When S on the O site (S(O)) (site 2 of 8) in Ga3AlSiO8 (space group Cm, monoclinic) (1 of 16 replaced) is calculated with DFT (r2SCAN), the substitutional energy is 4.7 eV.
When a neutral As self-interstitial (As(i)) in La4BiAs2 (space group P21/m, monoclinic) (supercell size: 28 atoms) is calculated with DFT (r2SCAN), the maximum displacement of a host atom from its unrelaxed position is 0.991 angstrom.
We ran DFT (LDA) on Y2Sc2GeBiTe2 (space group P2/m, monoclinic) (remark: doubtful: it includes the strain energy of another functional's geometry) and found that its ΔH_mix relative to Sc4GeBiTe2 (P2/m) and Y4GeBiTe2 (P2/m) is 43.46 meV/atom.
When TaW2S3Se3 (space group Cm, monoclinic) is calculated with HSE06+D3(BJ) (remark: doubtful: it includes the strain energy of another functional's geometry), the enthalpy of formation is -0.9 eV atom⁻¹.
When Fe3IrAl4 (space group P4/mmm, tetragonal) is calculated with BEEF-vdW, the net magnetization is 0.2 μ_B/atom.
We ran vdW-DF3-opt1 on the (11-20) surface of BaNiCu2 (space group R-3m) (6.2 Å film) and found that its workfunction is 3.3 eV.
When La on the Ba site (La(Ba)) in BaSbAs (space group P21/m, monoclinic) (1 of 8 replaced) is calculated with hybrid DFT (HSE06), the electronic DOS in a window of about ±0.4 eV centered on the Fermi energy is 0.221 states/eV per atom.
We ran hybrid DFT (HSE06) on CaPb (space group P4/mmm, tetragonal) (remark: doubtful: it includes the strain energy of another functional's geometry) and found that its enthalpy of formation is -0.6 eV atom⁻¹. In experiments on it, the formation enthalpy is -28.6 kcal/mol (298 K).
When Zn substituting for Al in Ni5Al2Ge (space group C2/m) (1 in 8) is calculated with DFT (r2SCAN), the substitutional energy is 0.7 eV.
When the (110) facet of ordered RuGe0.5Si0.5 (space group Fm-3m, cubic) (d_slab = 8.4 Å) is calculated with WC, the workfunction is 4.9 eV.
We ran HISS on the (100) facet of HfNb4N5 (space group I4/m, tetragonal) (d_slab = 3.5 Å) and found that its workfunction is 3.5 eV.
We ran DFT (r2SCAN) on Ge on the As site (Ge(As)) (site 1 of 2) in ordered LaAs0.8Sb0.2 (space group Immm, orthorhombic) (1 of 12 replaced) and found that its cell length a is 4.427 angstrom, its unit-cell parameter b is 6.290 angstrom, its lattice parameter c is 22.23 angstrom, its mean dopant-site bond length (CN = 6) is 3.154 angstrom and its per-atom volume change ΔV/V_0 is 0.182 %.